First-principles data

Ti2OF5 (Imm2), Nb substituting for Ti, 1 in 8 by HISS => net spin moment of the cell 5 μB
AlO₃V(010) surface (P2₁/m, no. 11), 12.2 Å slab by r²SCAN (remark: not the ground state) => ionization potential 3.94 eV
L21 Co₂GaHf, neutral vacant Ga site (Va_{Ga}), 32-atom supercell, referenced to the pure elements by MACE-MPA-0 (machine-learned potential) => formation energy 3.40 eV
Pd7InGe2 (Fmmm), Sb substituting for Ge, 1 in 6 by vdW-DF (remark: doubtful: it includes the strain energy of another functional's geometry) => substitution energy 0.59 eV
Ir₃Si (I4/mcm, no. 140), Al-on-Ir substitution (Al_{Ir}) (13-fold site), 1 in every 24 substituted by BEEF-vdW => density of states within about 0.4 eV of the Fermi level 0.584 states/eV per atom
AgPt₃ (I4/mmm, no. 139), Cd-on-Ag substitution (Cd_{Ag}), 1 in every 8 substituted by r²SCAN => density of states within about 0.4 eV of the Fermi level 1.016 states/eV per atom
anatase TiO2 (I41/amd), K substituting for Ti, 1 in 10 by DFT-LDA (remark: doubtful: it includes the strain energy of another functional's geometry) => substitution energy 12.03 eV
GaInO₄Zn (R3m, no. 160), Au-on-Zn substitution (Au_{Zn}), 1 in every 4 substituted by AM05+U (remark: doubtful) => calculated widest gap near the Fermi level 0.290 eV [experiment: undoped GaInO4Zn (phase not stated): band gap 3.4 eV]